DFT results

r2SCAN + a Boltzmann size-effect model gives Heusler Pd$_{2}$ScAl [Fm-3m] (monocrystalline with (110) top facet, current flow along [1-10], zero surface specularity) (remark: not checked against measurements; its bulk resistivity comes from a calculation that missed its lab check; the lattice has imaginary phonons at 295 K in one or more functionals) a square-wire resistivity at 295 K (5 nm wide) of 44.0 μΩ cm, a square-wire resistivity at 295 K (10 nm wide) of 31.9 μΩ cm and a square-wire resistivity at 295 K (20 nm wide) of 26.1 μΩ cm.
HSE06-D3//r2SCAN+rVV10 gives Si(OEt)4 adsorbed on bare α-quartz SiO2(0001), closed by siloxane bridges (adsorbed as the whole molecule, 0.70 per square nanometre) (remark: not checked against measurements) an adsorption energy (negative if bound) of -0.86 eV.
rev-vdW-DF2//r2SCAN+rVV10 predicts that a full inhibitor layer of CF3COOH (bound by CF3COOH → C2O2F3* + ½ H2) on bare Cu(111) surface (1.48 nm² supercell, coverage of 6.1 molecules/nm²) (remark: r2SCAN+rVV10 missed its lab check on layers' densities and losses) has a mean reaction energy per molecule of -0.62 eV and a reaction energy of putting back the most weakly held molecule of -0.55 eV.
HSE06 on r2SCAN geometries gives an O atom (of a hydroxyl; neighbours Zn at 1.99 Å (which has 5 O), In at 2.21 Å (6 O), In at 2.45 Å (6 O); H at 0.967 Å; 0.97 Å from the defect) at interstitial H (charge +1; as a hydroxyl; nearest metals Zn at 2.5 Å, Ga at 2.5 Å, In at 2.6 Å, In at 2.8 Å and In at 2.9 Å) in a-InGaZnO (In:Ga:Zn = 3:1:2) (remark: such values missed their lab check; a learned potential made the glass) a quadrupole coupling C_Q of ¹⁷O of -6.53 MHz and a field-gradient asymmetry η of 0.43.